First-principles data

Compound & Case & Theory & Remark & Result \\
\hline
alpha-alumina & hydrogen interstitial, charge 0, spin 1/2, about S6 symmetry, nucleus: Al with 6 O at 1.85 to 1.97 Å, 3.66 Å from the atom with the most spin, mean of 6 alike & DD-PBE0 on HSE06 geometries & this charge is never the stable one & quadrupole coupling constant CQ(²⁷Al) 2.21 MHz; spin density integrated over the atom's Voronoi cell 0.002 electrons \\
the reaction CH2NC* → CH2* + CN* on Al/Ir-terminated IrAl(110) & - & harmonic transition-state theory on rev-vdW-DF2 & this method missed its lab check on barriers & log₁₀ of the forward rate constant kf (s⁻¹) at 200 °C 8.9; log₁₀ of the forward rate constant kf (s⁻¹) at 300 °C 9.7; log₁₀ of the forward rate constant kf (s⁻¹) at 400 °C 10.2; log10 of the reverse rate constant in s⁻¹ at 300 °C, per site at unit coverages 9.6 \\
amorphous InGaZnO_x (In/Ga/Zn molar ratio 4/2/3) & O atom (bonded to 2 In and 2 Zn; 3.44 Å from the defect) at interstitial H (charge -1; as H on metal; nearest metals Ga at 1.6 Å, Zn at 2.0 Å, In at 2.7 Å, Zn at 3.0 Å and Zn at 3.3 Å) & LAK on r²SCAN geometries & such values missed their lab check; a learned potential made the glass; usually not the lowest form at this charge; the sign means little, as η is near 1 & ¹⁷O quadrupole coupling C_Q (eQV_zz/h) -2.03 MHz \\
a Si dangling bond (backed by two N and one O) near the interface of Si2N2O on Si(001) & 3.5 Å into the amorphous Si2N2O from interface 1, total charge 0, reaction: Si-H + H′2 → Si-H′ + HH′ & HISS + transition-state theory with a kT/h prefactor & one path at one site in one model; not checked against measurements & order of magnitude, log10(k/s⁻¹), of the forward rate with zero-point vibrational energy correction at 125 °C -14.0; order of magnitude, log10(k/s⁻¹), of the forward rate with zero-point vibrational energy correction at 400 °C -2.8; log10(k_reverse [s⁻¹]) at 125 °C, incl. ZPE -21.8; log10(k_reverse [s⁻¹]) at 400 °C, incl. ZPE -7.4 \\
ferroelectric orthorhombic zirconia & indium on the zirconium site, using elemental reference phases for the atomic chemical potentials & HSE & a hybrid suits this metal reservoir poorly; not checked against measurements & E_form (EF at midgap) 6.33 eV; lowest-formation-energy charge state at midgap -1 e; defect formation energy of the +1 charge state for EF at the valence band edge 7.22 eV; defect formation energy of the -1 charge state for EF at the valence band edge 9.10 eV \\
a-In-Zn-O (cation ratio In:Zn = 1:3) & Zn atom (neighbours O at 1.95, 1.98 and 1.99 Å; H at 1.64 Å; nearest metal Zn at 2.77 Å; 1.64 Å from the defect) at an O vacancy holding two H (charge 0; as two H on metals; the missing O was bonded to 1 In and 3 Zn; nearest metals Zn at 1.9 Å, Zn at 2.1 Å, Zn at 2.2 Å, In at 2.3 Å and Zn at 3.0 Å) & r²SCAN & not checked against measurements; a learned potential made the glass; with the core hole its sign may differ & ΔEB(Zn 1s, initial state) with respect to the pristine-film Zn average 0.20 eV; Zn 1s binding energy shift without final-state effects, relative to the same atom in the absence of the defect 0.35 eV \\
interstitial Ca in organosilicate glass (SiCOH), CH3/Si = 1/3 & charge state q = +2, arithmetic mean over cells & HSE06 on r²SCAN geometries & not checked against measurements; the glass is a bond-switching model & effective migration barrier over 10 Å, measured from the lowest site 1.25 eV \\
amorphous SiO₂ surface bearing 4.1 OH per square nanometre & etch step (*O)3Si(OH) + HF(g) → (*O)3SiF + H2O(g) (HF replacing OH), four-coordinate silicon site, initial bond distances to oxygen 1.59, 1.61, 1.64 and 1.65 Å, 1.45 nm² cell & r²SCAN+rVV10 & one patch of a glass that a learned potential made; one site of one small amorphous model; the surface is metastable, as it has a lower form & ZPE(TS) − ZPE(adsorbed state) -0.07 eV; ZPE correction to ETS (referenced to separated reactants) 0.01 eV; ZPVE correction to the adsorption energy before reaction 0.08 eV; zero-point contribution to the reaction energy with reactants and products both at infinite separation 0.00 eV \\